| crystal | case | functional | remark | reaction energy (electronic) [eV] | ΔrG at 200 °C, pi = 1 bar for every gas [eV] | ΔrG at 300 °C, pi = 1 bar for every gas [eV] | ΔrG at 400 °C, pi = 1 bar for every gas [eV] |
|---|---|---|---|---|---|---|---|
| the reaction MoO2I2(g) + 3 CH3CH2OH(g) → Mo(s) + 3 CH3CHO(g) + 2 H2O(g) + 2 HI(g) | - | RPBE//rev-vdW-DF2 | this method missed its lab check, putting depositions too far uphill | 3.15 | 0.58 | 0.14 | -0.29 |
| reaction Ru(dmbd)(CO)3(g) + 3 N2H4(g) → Ru(s) + 6 HCN(g) + 3 CO(g) + 8 H2(g) | dmbd: 2,3-dimethylbutadiene | r2SCAN+rVV10//rev-vdW-DF2 | this method missed its lab check, putting depositions too far uphill | 11.93 | 1.02 | -0.77 | -2.59 |